Compound, Functional, Remark, Heat of reaction ΔH at 298 K [kJ/mol]
gas-phase oxidative addition Rh(MeCp) + HCl → RhH(MeCp)Cl, r2SCAN-D4//ωB97X-D3(BJ), the same calculation in ωB97M-V missed its lab check on transition metals' reaction enthalpies, -243.5